DFT results

TiF (P4<sub>2</sub>/mmc), pressure: 10 GPa; MACE-MPA-0 (machine-learned potential) (remark: doubtful: it relaxed to a cell whose proportions differ from the given one's by over 8%); mean atomic volume: 12.1 Å^3/atom
BaSrHfSnO<sub>6</sub> (Pmmm); r2SCAN+SOC; mean atomic volume: 14.0 Å^3/atom